Computed values

Formula & Space group & Theory & Energy of mixing from Ga4NAs3 and In4NAs3 in the Cm structure [meV/atom] \\
\hline
In2Ga2NAs3 & Cm & HISS & -19.22 \\